Computed values

Compound, Space group, Case, Theory, Result
cubic nickel, "Fm-3m, #225", "(111) plane strained biaxially by +2.4%, remaining dimensions unchanged", CHGNet 0.3.0 (machine-learned potential), total energy per atom referenced to zero strain 17.17 meV/atom; direction-averaged in-plane stress σip (positive for tension) 9.478 GPa
SnSSe, -, "nanosheet, under an in-plane biaxial strain of +3%", PET-OMAD-S (machine-learned potential), total energy per atom referenced to zero strain 17.04 meV/atom; average in-plane stress (tensile positive) 2.122 N/m
Na3CuO2, Ibam, -0.8% biaxial strain in the (001) plane, PBEsol, total energy per atom referenced to zero strain 0.895 meV/atom; direction-averaged in-plane stress σip (positive for tension) -1.042 GPa
TiPBr, P-6m2, -0.75% biaxial strain in the (0001) plane, r2SCAN+rVV10, total energy per atom referenced to zero strain 1.473 meV/atom; direction-averaged in-plane stress σip (positive for tension) -1.206 GPa
CoFe, P-3m1, "-1.5% biaxial strain in the (10-10) plane, other dimensions held", EAM (force field), total energy per atom referenced to zero strain 5.366 meV/atom; direction-averaged in-plane stress σip (positive for tension) -5.363 GPa
In2GaAlO6, P-6m2, -2.25% biaxial strain in the (0001) plane, PBE, total energy per atom referenced to zero strain 12.13 meV/atom; direction-averaged in-plane stress σip (positive for tension) -7.567 GPa
CaPbNb2O6, Amm2, -1.5% uniaxial strain along [100], SevenNet-l3i5 (machine-learned potential), total energy per atom referenced to zero strain 2.417 meV/atom; stress along the uniaxial loading direction (positive for tension) -3.825 GPa
trigonal ordered W0.5Mo0.5S0.5Te1.5, "P3m1, #156", -2.4% uniaxial strain parallel to [1-100], rVV10, total energy per atom referenced to zero strain 5.938 meV/atom; stress along the uniaxial loading direction (positive for tension) -3.299 GPa